First-principles data

With rev-vdW-DF2, we obtain for the surface reaction HCOOH(ads) + O(ads) → HCOO(ads) + OH(ads) on Mo(321) a dTS(O-H), breaking bond of 1.26 angstrom, a H-O bond length in the transition state (forming bond) of 1.20 angstrom, a ν_imag of the transition state (magnitude, slab frozen) of 970 cm-1, a net charge on the adsorbate at the saddle point (Bader partitioning) of -1.79 e and a ZPVE correction to the forward barrier height of -0.11 eV.